compound, space group, system, theory, remark, result
monoclinic Sn3Cu2Au(100) slab, C2/m, 10.9 Å thick film, PBEsol, -, DOS near EF (about ±0.2 eV) 0.429 states/eV per atom
tetragonal ThSbTe(100) slab, P4/nmm, 4.4 Å thick film, r2SCAN, doubtful, DOS near EF (about ±0.2 eV) 0.642 states/eV per atom
orthorhombic CdPt2Sr2(100) slab, Immm, 6.8 Å thick film, PBEsol, doubtful, DOS near EF (about ±0.2 eV) 0.346 states/eV per atom
cubic AuPd(110) slab, Pm-3m, 6.8 Å thick film, LDA, doubtful, DOS near EF (about ±0.2 eV) 0.798 states/eV per atom
C11b CuHf2, -, -, r2SCAN, -, DOS near EF (about ±0.2 eV) 0.456 states/eV per atom; average vF 4.096 10⁵ m/s
1T-VTe2, P-3m1, "sheet, 2 layers", LDA, -, DOS near EF (about ±0.2 eV) 0.838 states/eV per atom; largest atomic spin magnetic moment 0.016 μB
cubic CuZnNi2(110) slab, Fm-3m, 6.0 Å thick film, PBEsol, doubtful, DOS near EF (about ±0.2 eV) 0.604 states/eV per atom
ordered TiSi0.5Ge0.5, -, "(100) surface slab, thickness ≈ 7 Å, indices referred to the ordered cell", PBEsol, -, DOS near EF (about ±0.2 eV) 0.712 states/eV per atom
orthorhombic Al2NiCo, Pmma, -, PBEsol, -, DOS near EF (about ±0.2 eV) 0.556 states/eV per atom
rhombohedral SnInAu(0001) slab, R-3m, 15.3 Å thick film, PBEsol, -, DOS near EF (about ±0.2 eV) 0.417 states/eV per atom
W3Mo, R-3m, -, r2SCAN, -, DOS near EF (about ±0.2 eV) 0.438 states/eV per atom; average vF 8.075 10⁵ m/s
MnZnSe2, P-3m1, "(10-10) surface, 9.8 Å film", LDA, -, DOS near EF (about ±0.2 eV) 0.221 states/eV per atom; spin polarization around the Fermi energy -9.34 %; largest atomic spin magnetic moment 4.536 μB